Computed values

Pd₃Y₄Ge (Pmm2, orthorhombic) by r2SCAN => elastic tensor component C11 114 GPa, elastic tensor component C12 77.1 GPa, elastic tensor component C13 61.9 GPa, elastic tensor component C22 118 GPa, elastic tensor component C23 78.9 GPa, elastic tensor component C33 125 GPa
IrNiBa₂O₆ (Fm3̄m, cubic) by r2SCAN+U => elastic tensor component C11 226 GPa, elastic tensor component C12 101 GPa, elastic tensor component C44 86.8 GPa
Cr₂Ta₂C₃ (C2/m, monoclinic) by r2SCAN => elastic tensor component C11 436 GPa, elastic tensor component C12 160 GPa, elastic tensor component C13 123 GPa, elastic tensor component C22 480 GPa, elastic tensor component C23 71.9 GPa, elastic tensor component C33 402 GPa
TaTiB₄ (Immm, orthorhombic) by r2SCAN => elastic tensor component C11 667 GPa, elastic tensor component C12 100 GPa, elastic tensor component C13 153 GPa, elastic tensor component C22 664 GPa, elastic tensor component C23 156 GPa, elastic tensor component C33 484 GPa
La3Co2Ni4 (C2/m) by r2SCAN => elastic tensor component C11 117 GPa, elastic tensor component C12 63.9 GPa, elastic tensor component C13 66.8 GPa, elastic tensor component C22 155 GPa, elastic tensor component C23 69.4 GPa, elastic tensor component C33 119 GPa
LaNi2Ga (Pmmn) by r2SCAN => elastic tensor component C11 175 GPa, elastic tensor component C12 47.2 GPa, elastic tensor component C13 63.8 GPa, elastic tensor component C22 126 GPa, elastic tensor component C23 70.3 GPa, elastic tensor component C33 125 GPa
FeP₄ (C222₁, orthorhombic) by r2SCAN => elastic tensor component C11 372 GPa, elastic tensor component C12 93.5 GPa, elastic tensor component C13 32.4 GPa, elastic tensor component C22 313 GPa, elastic tensor component C23 16.0 GPa, elastic tensor component C33 358 GPa
IrNi₂Mg (Cmmm, orthorhombic) by r2SCAN => elastic tensor component C44 150 GPa, elastic tensor component C55 64.9 GPa, elastic tensor component C66 149 GPa
MnCrV₆ (Amm2, orthorhombic) by r2SCAN => elastic tensor component C44 38.2 GPa, elastic tensor component C55 89.8 GPa, elastic tensor component C66 50.2 GPa
SrKPO₄ (Pnma, orthorhombic) by r2SCAN => elastic tensor component C44 15.8 GPa, elastic tensor component C55 36.9 GPa, elastic tensor component C66 39.6 GPa
ScNiBi₂O₆ (Pc, monoclinic) by r2SCAN+U => elastic tensor component C11 222 GPa, elastic tensor component C12 95.7 GPa, elastic tensor component C13 95.5 GPa, elastic tensor component C22 230 GPa, elastic tensor component C23 103 GPa, elastic tensor component C33 217 GPa
La6MgGa (I4/mmm) by r2SCAN => elastic tensor component C11 50.0 GPa, elastic tensor component C12 13.3 GPa, elastic tensor component C13 28.2 GPa, elastic tensor component C33 39.7 GPa, elastic tensor component C44 32.2 GPa, elastic tensor component C66 18.3 GPa
WMg₂AgO₆ (P1, triclinic) by r2SCAN => elastic tensor component C11 243 GPa, elastic tensor component C12 110 GPa, elastic tensor component C13 83.5 GPa, elastic tensor component C22 207 GPa, elastic tensor component C23 79.2 GPa, elastic tensor component C33 210 GPa
V₂ZrMgO₆ (P1, triclinic) by r2SCAN+U => elastic tensor component C11 317 GPa, elastic tensor component C12 158 GPa, elastic tensor component C13 121 GPa, elastic tensor component C22 317 GPa, elastic tensor component C23 125 GPa, elastic tensor component C33 263 GPa
AlYGe (Cmcm, orthorhombic) by r2SCAN => elastic tensor component C44 55.5 GPa, elastic tensor component C55 46.8 GPa, elastic tensor component C66 82.9 GPa
Zn₉Sc₂Y (R3̄m, rhombohedral) by r2SCAN => elastic tensor component C11 156 GPa, elastic tensor component C12 59.6 GPa, elastic tensor component C13 55.4 GPa, elastic tensor component C33 173 GPa, elastic tensor component C44 58.6 GPa, elastic tensor component C14 0.3 GPa